Calculations on the reaction Hf(N(CH3)2)(NH2)(Cp)* → Hf(HN(CH3)2)Cp(NH)* on Hf/N-terminated HfN(100) with optB88-vdW//rev-vdW-DF2 (remark: this method puts whole depositions too far uphill) yield an energy of reaction with all species adsorbed separately of 1.39 eV. Calculations on the reaction Ti(C6H6)* → Ti(cyclo[CCHCHCHCHCH])* + H* on Si/Ti-terminated Ti5Si3(0001) with RPBE//rev-vdW-DF2 (remark: this method puts whole depositions too far uphill; the program warned about an electronic state) yield an energy of reaction with all species adsorbed separately of -0.41 eV. Calculations on the reaction CHCCH(CH)O* → CHCHO* + CHC* on Rh(100) with r2SCAN+rVV10//rev-vdW-DF2 (remark: not checked against measurements) yield an energy of reaction with all species adsorbed separately of -1.03 eV. With RPBE//rev-vdW-DF2, we obtain for the cleavage of HCHO* into HCO* and H* on the Al/Cu-terminated (101) surface of θ-phase CuAl2 (remark: not checked against measurements; the surface itself rearranges) an energy of reaction with all species adsorbed separately of 0.73 eV.